DFT results

| crystal | case | theory | remark | isotropic In-115 hyperfine coupling of the atom with the most spin (charge state +2) [MHz] |
|---|---|---|---|---|
| near-interface V_In at the cation-terminated In0.5Ga0.5As(001)/Al2O3 interface | 6.4 Å into the In0.5Ga0.5As from interface 2, the lower cation-terminated (001) face of In0.5Ga0.5As against Al2O3, at a site bonded to 4 As | HSE06 | one site in one model; the defect moves or rebonds away from this site; this method missed its lab check | 2089.2 |